DFT results

trigonal Zr₅TaC₄ (P3m1) (at 3 gigapascals) was studied in DFT-r2SCAN, where its volume equals 15.1 Å³ per atom.